DFT results

| Formula | Case | Functional | Remark | In 3d core-level shift (CLS) from the mean In binding energy in the pristine film [eV] |
|---|---|---|---|---|
| amorphous InGaZnO4 | In atom (with a share of the trapped electrons; neighbours O at 2.18, 2.27, 2.35 and 2.41 Å; nearest metal Zn at 2.74 Å; 1.62 Å from the defect) at an O vacancy (charge 0; the missing O was bonded to 1 In and 3 Zn; nearest metals In at 1.6 Å, Zn at 1.8 Å, Zn at 2.2 Å, Zn at 2.6 Å and In at 3.2 Å) | HSE06 ΔSCF on r2SCAN geometries | not checked against measurements; a learned potential made the glass | -0.47 |